DFT results

- ruthenium (space group Fm-3m), uniaxial tension along [100] superimposed on a constant hydrostatic tensile stress of 2 GPa, other stress components relaxed, stress and strain relative to the hydrostatic state: r²SCAN (remark: past the first instability in r2SCAN) d(Ru–Ru) (most elongated Ru–Ru bond, tensile strain ε = 22.5%) 2.941 Å, d(Ru–Ru) (most elongated Ru–Ru bond, tensile strain ε = 25%) 2.973 Å, d(Ru–Ru) (most elongated Ru–Ru bond, tensile strain ε = 27.5%) 3.006 Å, d(Ru–Ru) (most elongated Ru–Ru bond, tensile strain ε = 30%) 3.040 Å